Task: estimate the DFT (PBE) result for ClO2PbSb [Cmcm, #63].
Answer: magnetic moment 0.00 μB/atom

Q: What does r2SCAN+rVV10 give for GaO4ScZn [R3m, #160]?
A: The magnetic moment is 0.00 μB/atom.

Task: estimate the r2SCAN meta-GGA result for PSeZr [Immm, #71].
Answer: magnetic moment 0.00 μB/atom

Task: estimate the r2SCAN meta-GGA result for Ag3Cs2F12Zr [R-3m, #166].
Answer: magnetic moment 0.17 μB/atom

Q: What does r2SCAN+D4 give for F4S [Fdd2, #43]?
A: The magnetic moment is 0.00 μB/atom.

Task: estimate the r2SCAN meta-GGA result for AsFeTi [I4/mmm, #139] (remark: the magnetic order is undecided).
Answer: magnetic moment 0.78 μB/atom

Task: estimate the r2SCAN meta-GGA result for Be4FeNi3 [Im-3m, #229] (remark: the magnetic order is undecided).
Answer: magnetic moment 0.00 μB/atom

Task: estimate the r2SCAN meta-GGA result for AuO4Re [I41/a, #88].
Answer: magnetic moment 0.00 μB/atom

Task: estimate the r2SCAN meta-GGA result for Ba4CoO11Ti3 [Cmm2, #35].
Answer: magnetic moment 0.00 μB/atom

Q: What does r2SCAN+rVV10 give for ordered FrI0.5Br2.5 [R-3m, #166]?
A: The magnetic moment is 0.00 μB/atom.

Task: estimate the r2SCAN+U result for ZnCrO4 [Cmcm].
Answer: magnetic moment 0.00 μB/atom

Q: What does r2SCAN+rVV10 give for KGdGeSe4 [P21]?
A: The magnetic moment is 0.00 μB/atom.

Task: estimate the r2SCAN meta-GGA result for WTc3N4Cl8 [C2] (remark: the magnetic order is undecided).
Answer: magnetic moment 0.06 μB/atom

Task: estimate the PBE+D3 result for P4S13 [P1, #1].
Answer: magnetic moment 0.00 μB/atom

Task: estimate the r2SCAN+U result for CsCuF7Ti [Cmcm, #63].
Answer: magnetic moment 0.00 μB/atom

Task: estimate the r2SCAN+rVV10 result for AgNO [C2/m, #12].
Answer: magnetic moment 0.00 μB/atom